Simulation summary

[r2SCAN on r2SCAN+rVV10 geometries] bare (110) face of RuAl, C atom (bonded to N and 2 C; C-N 1.35 Å, C-C 1.41 to 1.43 Å) of intact adsorbed benzotriazole, adsorbed at an areal density of 1.00/nm²: Bader effective charge of carbon in the ground state = 0.35 e, final-state partial charge on C from Bader analysis, including the charge of the core hole = -0.80 e, adsorbate Bader electron gain in the core-hole state (overstates charge transfer) = 0.85